Calculated properties

SrGa$_2$As$_2$ (#10), temperature: 300, bands: hse06, carriers: electrons, doping: 18; strained cells' stresses (r2SCAN); longitudinal modulus, as AMSET was given it: 111 GPa
Pb$_3$CdSe$_4$ (#166); strained cells' stresses (r2SCAN+rVV10); longitudinal modulus, as AMSET was given it: 92 GPa
MgB$_4$ (#62); strained cells' stresses (r2SCAN); longitudinal modulus, as AMSET was given it: 324 GPa
Ag$_2$ZnGeTe$_4$ (#82); strained cells' stresses (r2SCAN); longitudinal modulus, as AMSET was given it: 68 GPa
ordered CuAlSe$_{1.5}$S$_{0.5}$ (#5); strained cells' stresses (r2SCAN); longitudinal modulus, as AMSET was given it: 120 GPa
Na2ZrS3 (C2/m); strained cells' stresses (r2SCAN+rVV10); longitudinal modulus, as AMSET was given it: 94 GPa
InGeSe (R-3m), temperature: 600, bands: hse06, carriers: holes, doping: 19; strained cells' stresses (r2SCAN); longitudinal modulus, as AMSET was given it: 46 GPa
Nb$_2$Ni$_3$Se$_8$ (#55), temperature: 300, bands: hse06, carriers: electrons, doping: 19; strained cells' stresses (r2SCAN); longitudinal modulus, as AMSET was given it: 65 GPa
ScInTe$_3$ (#36); strained cells' stresses (r2SCAN+rVV10); longitudinal modulus, as AMSET was given it: 46 GPa
AgAlGeTe$_4$ (#82); strained cells' stresses (r2SCAN+rVV10); longitudinal modulus, as AMSET was given it: 58 GPa
Na2ZnSiTe4 (I-42m); strained cells' stresses (r2SCAN+rVV10); longitudinal modulus, as AMSET was given it: 42 GPa
BeCdSi2As4 (I-4), temperature: 600, bands: hse06, carriers: holes, doping: 19; strained cells' stresses (r2SCAN); longitudinal modulus, as AMSET was given it: 136 GPa
Ag2Ga2TeS3 (C2); strained cells' stresses (r2SCAN+rVV10); longitudinal modulus, as AMSET was given it: 81 GPa
argutite (GeO$_2$); strained cells' stresses (r2SCAN+rVV10); longitudinal modulus, as AMSET was given it: 459 GPa
imiterite Ag$_2$HgS$_2$; strained cells' stresses (r2SCAN+rVV10); longitudinal modulus, as AMSET was given it: 86 GPa
Sr$_2$SbBr (#166); strained cells' stresses (r2SCAN+rVV10); longitudinal modulus, as AMSET was given it: 48 GPa
Pb2TeS (R-3m); strained cells' stresses (r2SCAN); longitudinal modulus, as AMSET was given it: 86 GPa
BaP8 (P-1); strained cells' stresses (r2SCAN); longitudinal modulus, as AMSET was given it: 79 GPa
Sr$_5$Bi$_2$O$_2$ (#123); strained cells' stresses (r2SCAN+rVV10); longitudinal modulus, as AMSET was given it: 85 GPa
Mg$_2$CdTe$_3$ (#9); strained cells' stresses (r2SCAN+rVV10); longitudinal modulus, as AMSET was given it: 57 GPa
FeSbTe (#14); strained cells' stresses (r2SCAN+rVV10); longitudinal modulus, as AMSET was given it: 224 GPa
LaGaSe2 (R-3m), temperature: 300, bands: hse06, carriers: electrons, doping: 19; strained cells' stresses (r2SCAN+rVV10); longitudinal modulus, as AMSET was given it: 68 GPa
ScVO$_2$(TeO$_3$)$_2$ (#14); strained cells' stresses (r2SCAN); longitudinal modulus, as AMSET was given it: 73 GPa
Sr$_3$In$_2$P$_4$ (#58); strained cells' stresses (r2SCAN+rVV10); longitudinal modulus, as AMSET was given it: 92 GPa